- Ag2CrV2Te6 (space group C2/m): r2SCAN+rVV10 unsigned on-site spin magnetic moment (Cr, w/ SOC) 3.20 Bohr magnetons, unsigned on-site spin magnetic moment (V, w/ SOC) 2.03 Bohr magnetons, unsigned on-site spin magnetic moment (Te, w/ SOC) 0.14 Bohr magnetons, total ms (with SOC) 6.81 μB per formula unit
- Na2NpTiO6 (space group #99): r2SCAN unsigned on-site spin magnetic moment (Np, w/ SOC) 0.91 Bohr magnetons
- Cs2CaPaS4 (space group #10): r2SCAN+rVV10 unsigned on-site spin magnetic moment (Pa, w/ SOC) 0.84 Bohr magnetons
- HfTi4Ta (space group #12): r2SCAN unsigned on-site spin magnetic moment (Ti, w/ SOC) 0.90 Bohr magnetons
- Ta4Nb3V (space group #123): r2SCAN unsigned on-site spin magnetic moment (V, w/ SOC) 1.50 Bohr magnetons
- Li3TlU2Se6 (space group C2/m): r2SCAN+rVV10 unsigned on-site spin magnetic moment (U, w/ SOC) 1.82 Bohr magnetons, total ms (with SOC) 3.76 μB per formula unit
- Hf2TiPtN (space group P4/mmm): r2SCAN unsigned on-site spin magnetic moment (Ti, w/ SOC) 0.25 Bohr magnetons
- Eu3Ir4Ge4 (space group #217): r2SCAN unsigned on-site spin magnetic moment (Eu, w/ SOC) 6.71 Bohr magnetons
- NiIrS4 (space group P21/c): r2SCAN unsigned on-site spin magnetic moment (Ni, w/ SOC) 1.25 Bohr magnetons
- YbAmO4 (space group #166): r2SCAN unsigned on-site spin magnetic moment (Yb, w/ SOC) 0.85 Bohr magnetons, unsigned on-site spin magnetic moment (Am, w/ SOC) 3.93 Bohr magnetons, unsigned on-site spin magnetic moment (O, w/ SOC) 0.17 Bohr magnetons, total ms (with SOC) 2.94 μB per formula unit
- NiNp3O10 (space group #2): r2SCAN+U unsigned on-site spin magnetic moment (Ni, w/ SOC) 1.66 Bohr magnetons
- Bi2NiO6 (space group Pnnm): r2SCAN+U unsigned on-site spin magnetic moment (Ni, w/ SOC) 1.64 Bohr magnetons
- RaTcO3 (space group P63/mmc): r2SCAN unsigned on-site spin magnetic moment (Tc, w/ SOC) 1.43 Bohr magnetons
- WFe2Zn (space group #225): r2SCAN unsigned on-site spin magnetic moment (Fe, w/ SOC) 2.40 Bohr magnetons
- Ta6Fe5Ru (space group #65): r2SCAN unsigned on-site spin magnetic moment (Ta, w/ SOC) 0.23 Bohr magnetons, unsigned on-site spin magnetic moment (Fe, w/ SOC) 1.72 Bohr magnetons, total ms (with SOC) 5.90 μB per formula unit
- SrScSn (space group #129): r2SCAN unsigned on-site spin magnetic moment (Sc, w/ SOC) 0.51 Bohr magnetons, total ms (with SOC) 1.00 μB per formula unit
- NiRuIr2 (space group #47): r2SCAN unsigned on-site spin magnetic moment (Ni, w/ SOC) 0.00 Bohr magnetons
- Lu6FeSb2 (space group #189): r2SCAN unsigned on-site spin magnetic moment (Fe, w/ SOC) 2.41 Bohr magnetons, total ms (with SOC) 0.91 μB per formula unit
- Y6CoIr (space group #26): r2SCAN unsigned on-site spin magnetic moment (Co, w/ SOC) 1.04 Bohr magnetons
- WNi5Rh2 (space group C2/m): r2SCAN unsigned on-site spin magnetic moment (Rh, w/ SOC) 0.33 Bohr magnetons
- Sc3PuS4 (space group #166): r2SCAN unsigned on-site spin magnetic moment (Pu, w/ SOC) 4.76 Bohr magnetons, total ms (with SOC) 5.25 μB per formula unit
- MgMnSb (space group #62): r2SCAN unsigned on-site spin magnetic moment (Mn, w/ SOC) 3.82 Bohr magnetons
- Ta6VPd (space group #139): r2SCAN unsigned on-site spin magnetic moment (V, w/ SOC) 0.84 Bohr magnetons
- RbMnHfF7 (space group #63): r2SCAN+U unsigned on-site spin magnetic moment (Mn, w/ SOC) 4.31 Bohr magnetons